Sn$_2$SrSbAs in C2/m
functional: r2SCAN50
cell volume per atom: 29.9 Å^3/atom

CsClF in I4/mmm
functional: HSE
theoretical E$_g$: 4.75 eV